DFT results

Calculations on Ca2AsPO7 in Cm with r2SCAN meta-GGA yield a hole effective mass along b of 3.6 m_0, a hole effective mass at 3° from the c* axis of 3.6 m_0 and a m* of holes at 3° from the a-axis of 16 m_0.